DFT results

Crystal	System	Theory	Remark	Nearest surface Ru distance from adsorbate O [Å]	r(C–H) within the adsorbate [Å]	r(C–O) within the adsorbate [Å]	r(O–H) within the adsorbate [Å]
CH$_3$OH on Ru(10-15) with 0.6 p-cymene nm⁻² preadsorbed	1.69 nm² cell, cymene: p-cymene	rev-vdW-DF2	the search may have missed a lower arrangement of the layer	2.25	1.10	1.45	1.00